Computed values

compound & method & remark & threshold shift [V] & added thickness [Å] & energy per cation from its crystalline oxide [eV] \\
\hline
(Ga,Zr)O$_{x}$-inserted amorphous SiO$_{2}$/HfO$_{2}$ (inserted cations: 75% Ga, 25% Zr) & r2SCAN & a learned potential made the glass & 0.107 & 2.22 & 0.355 \\
(C,Al)O$_{x}$-inserted amorphous SiO$_{2}$/HfO$_{2}$ (inserted cations: 75% C, 25% Al) & r2SCAN & a learned potential made the glass & -0.354 & 3.41 & 0.011 \\
(Ca,Ta)O$_{x}$-inserted amorphous SiO$_{2}$/HfO$_{2}$ (inserted cations: 75% Ca, 25% Ta) & r2SCAN & a learned potential made the glass & -0.648 & 2.31 & -0.560 \\
amorphous SiO2/HfO2 with an oxide layer of Ge & r2SCAN & a learned potential made the glass & 0.011 & 2.73 & 0.409 \\
(Ba,Ti)O$_{x}$-inserted amorphous SiO$_{2}$/HfO$_{2}$ (inserted cations: 75% Ba, 25% Ti) & r2SCAN & a learned potential made the glass & -1.03 & 2.96 & -1.24 \\
amorphous SiO2/HfO2 with an oxide layer of 75% Ho and 25% Ge & r2SCAN & a learned potential made the glass & -0.332 & 2.54 & 0.047 \\
amorphous SiO2/HfO2 with an oxide layer of 75% Sc and 25% Zr & r2SCAN & a learned potential made the glass & -0.124 & 2.23 & 0.237 \\
(Lu,Be)O$_{x}$-inserted amorphous SiO$_{2}$/HfO$_{2}$ (inserted cations: 75% Lu, 25% Be) & r2SCAN & a learned potential made the glass & -0.246 & 2.12 & 0.248 \\
(Ga,Ho)O$_{x}$-inserted amorphous SiO$_{2}$/HfO$_{2}$ (inserted cations: 50% Ga, 50% Ho) & r2SCAN & a learned potential made the glass & -0.071 & 2.27 & 0.093 \\
(Al,Ga)O$_{x}$-inserted amorphous SiO$_{2}$/HfO$_{2}$ (inserted cations: 50% Al, 50% Ga) & r2SCAN & a learned potential made the glass & 0.173 & 2.04 & 0.372 \\
(Al,Mg)O$_{x}$-inserted amorphous SiO$_{2}$/HfO$_{2}$ (inserted cations: 75% Al, 25% Mg) & r2SCAN & a learned potential made the glass & 0.029 & 1.82 & 0.307 \\
(Li,Bi)O$_{x}$-inserted amorphous SiO$_{2}$/HfO$_{2}$ (inserted cations: 75% Li, 25% Bi) & r2SCAN & a learned potential made the glass & -1.02 & 1.46 & -0.631 \\